{"formula": "aqueous Ta–N bond cleavage by H2O in TaO(OH)2-NHTaO(OH)2 (oxidized Ta nitride surface cluster)", "case": "hydrolyzed in pure water, 3 more waters included explicitly", "xc": "ωB97M-V/SMD//B3LYP-D4", "remark": "this method missed its lab check; the metal has fewer neighbors than in many solids, so may react far more easily than its film; the metal may hold too few waters; ωB97M-V's barriers on metals are below measured ones; forms with a further bridge, which can be much lower, were left out", "contribution of the gas-phase electronic energy to Δ‡G at T = 25 °C [kJ mol⁻¹]": 35.1, "implicit solvation contribution to the free energy barrier at 25 °C [kJ mol⁻¹]": 17.3, "finite-temperature enthalpy correction to the Gibbs free energy barrier (without ZPVE) at 25 °C [kJ mol⁻¹]": 1.4, "entropic contribution (−TΔS‡) to the Gibbs free energy of activation at 25 °C [kJ mol⁻¹]": -4.6}
{"formula": "F-decorated O vacancy close to the interface of HfO2 on Si(001)", "case": "a-HfO2, 2.7 Å from interface 1 = upper Si(001) surface in contact with HfO2", "xc": "HISS", "remark": "one site in one model; a nearby site is lower; a lower state of another sort isn't counted; not checked against measurements", "energy gain on capture of a free F atom (positive if bound) without change of the charge state +1 [eV]": 6.96}
{"formula": "amorphous Ga-Zn-O with Ga:Zn = 1:2", "case": "Zn atom (bonded to 4 O; 2.40 Å from the defect) at interstitial H (charge -1; as a hydroxyl; nearest metals Zn at 2.4 Å, Zn at 2.5 Å, Ga at 2.6 Å, Zn at 2.7 Å and Ga at 3.2 Å)", "xc": "LAK on r2SCAN geometries", "remark": "such values missed their lab check; a learned potential made the glass; the structure isn't a minimum in HSE06; metals trap two of the electrons, and in HSE06 such forms are almost never as stable as charge +1; includes a lasting rearrangement of the glass", "C_Q (e²qQ/h) of ⁶⁷Zn [MHz]": 23.4}
{"formula": "MgZn3Se4", "sg": "P-43m", "case": "Re on Mg's site, an ordered alloy", "xc": "HSE06 hybrid DFT", "nearest-neighbor Re-Se distance (charge state +3) [Å]": 2.36, "magnitude of the Re displacement from its lattice site for defect charge +3 [Å]": 0.03, "nearest-neighbor Re-Se distance (charge state +2) [Å]": 2.38, "magnitude of the Re displacement from its lattice site for defect charge +2 [Å]": 0.01, "nearest-neighbor Re-Se distance (charge state +1) [Å]": 2.41, "magnitude of the Re displacement from its lattice site for defect charge +1 [Å]": 0.00}
{"formula": "baddeleyite-type hafnium dioxide", "case": "defect pair of N replacing O and Sc replacing Hf, charge +1, spin 1/2, on the O site with 3 Hf at a mean 2.08 Å, about C1 symmetry, nucleus: Hf with 6 O at 2.05 to 2.24 Å and 1 N at 2.22 Å, 2.22 Å from the atom with the most spin", "xc": "r2SCAN on HSE06 geometries", "remark": "the isotropic part lacks core polarization", "¹⁷⁷Hf isotropic hyperfine parameter a_iso [MHz]": -21.4, "¹⁷⁷Hf anisotropic hyperfine parameter b (A∥ = a + 2b) [MHz]": -1.01}
{"formula": "diamond cubic elemental silicon", "sg": "Fd-3m, #227", "case": "defect pair of B at a substitutional site and Se at a substitutional site, spin state with total moment 0 μB for defect charge +1 and 1 μB for defect charge 0", "xc": "HSE06 + one-dimensional multiphonon theory", "remark": "from an extrapolated curve; other routes probably dominate; such values missed their lab check badly, and real capture can be far faster", "direct multiphonon-emission cross section for conduction-band electron capture at 300 K, q = +1 [cm²]": 9.5e-17, "direct multiphonon-emission cross section for conduction-band electron capture at 150 K, q = +1 [cm²]": 5.2e-17, "direct multiphonon-emission cross section for conduction-band electron capture at 450 K, q = +1 [cm²]": 2e-16, "direct multiphonon electron capture coefficient at 300 K for the defect in charge state +1 [cm³/s]": 2e-09, "Ea of the electron capture cross section around 300 K, defect initially in charge state +1 [eV]": 0.04}
{"formula": "reaction Rh(acac)3* → Rh(CH3C(O)CHC(CH2)O)(acac)2* + H* on Rh(211) predosed with 5.6 CO per nm²", "case": "1.78 nm² cell, acac: acetylacetonate", "xc": "harmonic transition-state theory on rev-vdW-DF2", "remark": "this method missed its lab check on clean surfaces' barriers; any barrier to entering the layer is left out; may be too fast, as any rise to the separated fragments isn't counted", "base-10 logarithm of the reaction probability per incident gas molecule at 300 °C, if not blocked by the layer": 0.0}
{"formula": "gaseous Fe(cod)", "case": "name: (1,5-cyclooctadiene)iron", "xc": "G0W0@ωB97X-D3(BJ)//ωB97X-D3(BJ)", "remark": "not checked against measurements; spin-contaminated", "binding energy of occupied level 7 counted down from the HOMO, degenerate levels counted once [eV]": 8.9, "binding energy of occupied level 8 counted down from the HOMO, degenerate levels counted once [eV]": 9.1, "binding energy of occupied level 9 counted down from the HOMO, degenerate levels counted once [eV]": 9.2, "binding energy of occupied level 10 counted down from the HOMO, degenerate levels counted once [eV]": 9.3, "binding energy of occupied level 11 counted down from the HOMO, degenerate levels counted once [eV]": 9.9, "binding energy of occupied level 12 counted down from the HOMO, degenerate levels counted once [eV]": 11.2}